Computed values

Formula  Case  Theory  Remark  Q_Bader(Sr), mean [e]  Q_Bader(Hf), mean [e]  Q_Bader(W), mean [e]  Q_Bader(O), mean [e]
tetragonal (P42/nmc) HfO2 with Sr on 6.25% of the cation sites and W on 6.25% of the cation sites  stress-free, one quasi-random Hf28Sr2W2O64 cell  r²SCAN+rVV10  the tetragonal cell is distorted, and is tetragonal only on average  1.59  2.74  3.09  -1.34